DFT results

Within GGA-PBEsol, hexagonal NiSe (pressure: 7.5 GPa) is found to have a lowest optical phonon at the zone centre (negative if imaginary) of 114.1 cm⁻¹.
hexagonal Mo1 Re1 Se4 [P-6m2] was studied in PBE+D3(BJ), where its volume equals 19.3 Å³ per atom.
Within HSE, tetragonal Cl4 Cs2 Pd1 [P4/mmm] (constrained to the Tl<sub>2</sub>PdCl<sub>4</sub> lattice) is found to have a theoretical band gap of 3.06 eV.
Within HSE06@PBE, orthorhombic Hf1 Li2 Pb1 Se4 [Pmm2] (pressure: 1 GPa) is found to have a theoretical smallest direct gap of 1.252 eV.
SbTe [Fm-3m] (on the lattice of BiTe) was studied in GGA-PBEsol (remark: doubtful), where its density of states within about 0.2 eV of the Fermi level equals 0.812 states/eV per atom and its mean Fermi velocity equals 11.62 10⁵ m/s.
Within GGA-PBEsol, orthorhombic Hf1 O8 Ti3 [Pmmm] (uniaxial strain ∥ [010]: +1.6%) is found to have a volume of 11.1 Å³ per atom.
PbMgS2 [P-6m2] was studied in rev-vdW-DF2, where its volume equals 29.7 Å³ per atom.
Within GGA-PBE, K2OsCl5Br [I4mm] (-1.5% biaxial strain in the (001) plane) is found to have a net magnetic moment of 0.22 μB per atom.
In experiments on AlP (phase not stated), the band gap is 2.5 eV (at 0 or 4 K). Within GW (G0W0@PBE), wurtzite AlP is found to have a theoretical band gap of 2.81 eV.
Pt3TeSe3S2 [R3] was studied in PET-OMAD-S (machine-learned potential), where its volume equals 20.1 Å³ per atom.
orthorhombic Li2 Mn1 O4 Si1 [Fmm2] (+1% (100) biaxial strain) was studied in MACE-MPA-0 (machine-learned potential), where its energy relative to the unstrained cell equals 0.895 meV/atom and its mean in-plane stress, positive in tension equals 1.323 GPa.
ScTaO4 [P-4m2] was studied in MS2 (remark: doubtful), where its mean electron effective mass equals 0.68 electron masses.